Simulation summary

Ca5V3O12 (P212121) | r2SCAN+U | formation energy: -3.04 eV/atom
intermetallic La3NiSn2 (Pnma) | r²SCAN | formation energy: -0.76 eV/atom